Simulation summary

BaOsO<sub>3</sub> (#221) (at 12 gigapascals) was studied in DFT-r2SCAN, where its lowest optical phonon at the zone centre (negative if imaginary) equals 141.5 cm⁻¹.
Within DFT-PBEsol, K<sub>4</sub>IClBr<sub>2</sub> (#82) (+0.75% (001) biaxial strain) is found to have a lowest optical phonon at the zone centre (negative if imaginary) of 32.88 cm⁻¹, a mean electronic relative permittivity of 2.125, a long-wavelength refractive index (mean over directions) of 1.458 and a birefringence (extraordinary less ordinary index) of -0.004.
Within PET-OMAD-S (machine-learned potential), MgAuZn<sub>2</sub>Se<sub>4</sub> (#121) (+2.4% (001) biaxial strain) is found to have a lowest optical phonon at the zone centre (negative if imaginary) of 40.05 cm⁻¹.
A15 Ta<sub>3</sub>Au (+1% biaxial (001) strain at constant perpendicular cell length) was studied in MACE-MPA-0 (machine-learned potential), where its lowest optical phonon at the zone centre (negative if imaginary) equals 52.92 cm⁻¹.
TaNiCu4 (F-43m) (on the lattice of TaPtCu4) was studied in DFT-r2SCAN, where its lowest optical phonon at the zone centre (negative if imaginary) equals 82.04 cm⁻¹.
Within DFT-HSE06, InGaAsBi (P3m1) (on the lattice of InGaPBi) is found to have a lowest optical phonon at the zone centre (negative if imaginary) of 30.73 cm⁻¹.
LaPdAs (#109) was studied in DFT-PBEsol, where its lowest optical phonon at the zone centre (negative if imaginary) equals 46.19 cm⁻¹.
Within DFT-PBEsol, Ba<sub>2</sub>Ag<sub>2</sub>SeTeH<sub>2</sub> (#99) is found to have a lowest optical phonon at the zone centre (negative if imaginary) of 38.42 cm⁻¹, a mean electronic relative permittivity of 7.979 and a long-wavelength refractive index (mean over directions) of 2.825.